Computed values

* Ni3MnTi2Sb3 (No. 5): r2SCAN (remark: the magnetic order is undecided) largest atom-resolved magnetic moment 4.09 μB, net magnetization 0.36 T, abs(P(E_F)) 2 %, energy by which FM order is favored over the best competing order 2 meV per magnetic atom
* NiSnB2O6 (No. 148): r2SCAN+U (remark: the magnetic order is undecided) largest atom-resolved magnetic moment 1.74 μB, net magnetization 0.25 T, energy by which FM order is favored over the best competing order 0.0 meV per magnetic atom
* VKO2 (No. 12): r2SCAN+U largest atom-resolved magnetic moment 1.53 μB, net magnetization 0.00 T, energy by which FM order is favored over the best competing order -15 meV per magnetic atom
* Ga5PtCo3 (No. 160): r2SCAN largest atom-resolved magnetic moment 1.10 μB, net magnetization 0.00 T, abs(P(E_F)) 0.00 %
* Cr3VO6 (R3): r2SCAN+U+rVV10 largest atom-resolved magnetic moment 2.40 μB, net magnetization 0.12 T, energy by which FM order is favored over the best competing order -34 meV per magnetic atom
* Ca2VO6 (No. 14): r2SCAN+U largest atom-resolved magnetic moment 0.31 μB, net magnetization 0.00 T, energy by which FM order is favored over the best competing order -6 meV per magnetic atom
* ZnIr2NiLi2 (No. 8): r2SCAN (remark: the magnetic order is undecided) largest atom-resolved magnetic moment 0.41 μB, net magnetization 0.10 T, abs(P(E_F)) 51 %, energy by which FM order is favored over the best competing order 1.8 meV per magnetic atom
* MoVCaSrO6 (No. 77): r2SCAN largest atom-resolved magnetic moment 1.41 μB, net magnetization 0.00 T, energy by which FM order is favored over the best competing order -139 meV per magnetic atom